Simulation summary

| Crystal | Symmetry | Case | Method | Remark | Energy of formation [eV] |
|---|---|---|---|---|---|
| Ti$_{4}$CN$_{3}$ | No. 47 | N$_{C}^{×}$, 32-atom cell, from the pure elements | PBE | doubtful: it includes the strain energy of another functional's geometry | -1.78 |